Formula & Symmetry & Case & Method & Remark & Result & observed \\
\hline
Al$_{2}$PAs & No. 115 & - & DFT-PBE & without LO-TO splitting & highest optical phonon frequency at Γ 404 cm⁻¹ & - \\
CaZnO2 & Cm & - & BLYP & doubtful: it includes the strain energy of another functional's geometry & formation energy per atom -2.47 eV atom⁻¹ & - \\
HfZrTi$_{2}$O$_{8}$ & No. 21 & - & SCAN & - & computed bandgap energy 2.65 eV & - \\
C54 TiSi2 & Fddd & at 3 GPa & DFT-PBEsol & - & d$_{max}$ from Si to its first coordination shell 2.748 Å; dilatation ΔV/V -1.883 % & - \\
awaruite (Ni$_{3}$Fe) & - & - & WC & - & net spin moment 1.18 μB/atom & saturation moment per atom = 1.2 μB (Cu3Au type, ordered, approximate) \\
AlB2-type MoB$_{2}$ & - & +2.25% shear strain between [0001] and [11-20] & DFT (LDA) & - & computed bandgap energy 0.00 eV & unstrained MoB2 (hexagonal, P6/mmm): band gap = 0 eV (metallic, no gap) \\
IrCu$_{2}$ & No. 164 & - & PET-OMAD-S (machine-learned potential) & - & K$_{0}$ 212 GPa & - \\
Pt$_{2}$SSe$_{3}$ & - & sheet, -2% biaxial strain in its plane & DFT (LDA) & - & computed smallest valence-to-conduction band gap at the same k-point 1.595 eV & - \\
AlB3N3As & P3m1 & at 1 GPa & PBE+D3(BJ) & - & volume 10.7 Å3/atom & - \\
Rb$_{2}$Ge$_{2}$Br$_{3}$I$_{3}$ & No. 47 & at 1.5 GPa & DFT-PBE & - & volume 36.2 Å3/atom & - \\
Ca$_{2}$GdBiO$_{6}$ & No. 225 & - & PBE+U & - & lattice constant a 8.598 Å & - \\
SnS$_{2}$ & - & sheet & HSE06@PBE & - & IP 7.38 eV & - \\
GeBi3SbTe7 & P3m1 & +2.4% uniaxial strain along [11-20] & rev-vdW-DF2 & - & computed bandgap energy 0.23 eV & - \\
LaIrSi3 & I4mm & -2.25% biaxial strain in the (110) plane, other dimensions held & DFT-r2SCAN & - & electronic density of states near the Fermi level (within about 0.2 eV) 0.301 states/eV per atom; energy difference ΔE with respect to the unstrained lattice 19.46 meV/atom; mean in-plane stress σ$_{∥}$ (positive = tensile) -7.915 GPa & - \\
SnGeGaSb$_{3}$Te$_{8}$ & No. 6 & - & DFT (LDA) & doubtful: it includes the strain energy of another functional's geometry & formation energy per atom -0.07 eV atom⁻¹ & - \\
Hf$_{2}$TiNb$_{2}$N$_{5}$ & No. 71 & - & DFT-PBE & doubtful: it includes the strain energy of another functional's geometry & formation energy per atom -1.39 eV atom⁻¹ & - \\